[PBEsol on HSE06 geometries] silicon-I, zinc-copper pair (Zn_Si–Cu_i), charge 0, spin 1/2, about Cs symmetry, nucleus: Cu with 1 Zn at 2.32 Å and 7 Si at 2.52 to 2.89 Å, part of the defect, 2.53 Å from the atom with the most spin (remark: not checked against measurements; the sign means little, as η is near 1): nuclear quadrupole coupling constant e²qQ/h of ⁶³Cu = -5.89 MHz
[GGA-PBEsol] (112)[1-10] symmetric tilt grain boundary in θ-CuAl2 (remark: not checked against measurements; a lower structure may exist): W_sep = 2.48 J/m^2